Calculated properties

At the r2SCAN+rVV10 level, the 7-cation-layer α-Al2O3(0001) slab (corundum, R-3c) in vacuum (indexed on a 4.8 × 4.8 × 13.0 Å cell, 2×2 cell, bare, doped with 1 Sc for Al per 78 Å² cell, dopants in the second cation layer) (remark: not checked against measurements) shows a mean change on doping in the bond vectors of cation layer 7, counted from the face near the dopants of 0.00 Å.